Computed values

According to DFT (PBEsol), Co2PF (space group R-3m) has a ΔHf of -0.61 eV/atom.